1. Ti₂ZnN MAX phase(101̄0) slab, 12.9 Å thick: r2SCAN+D3(BJ)-ATM density of states within about 0.2 eV of the Fermi level 0.638 states/eV per atom
2. Nb₆WPt(100) slab in I4/mmm, 9.2 Å thick: SOGGA density of states within about 0.2 eV of the Fermi level 1.018 states/eV per atom
3. Ga2PSb, (010) film, about 7 Å thick ({11-20} on the underlying hexagonal axes): GGA-PBEsol (remark: doubtful) density of states within about 0.2 eV of the Fermi level 0.378 states/eV per atom
4. FeCo₅Al₆(010) slab in Cmmm, 6.0 Å thick: HSE density of states within about 0.2 eV of the Fermi level 0.230 states/eV per atom, spin polarisation near the Fermi level 53.51 %, largest spin moment on one atom 2.455 μB
5. GaSnTe in R3̄m, free-standing 2D crystal, layer number N = 1: DFT-LDA density of states within about 0.2 eV of the Fermi level 0.132 states/eV per atom
6. fluorite-type PtSn₂(311) slab, 3.9 Å thick: r2SCAN+rVV10 density of states within about 0.2 eV of the Fermi level 0.622 states/eV per atom
7. Ta₈Au(001) slab in I4/mmm, 5.1 Å thick: HISS density of states within about 0.2 eV of the Fermi level 0.768 states/eV per atom
8. C40 TiSi₂ in P6₂22: HSE density of states within about 0.2 eV of the Fermi level 0.326 states/eV per atom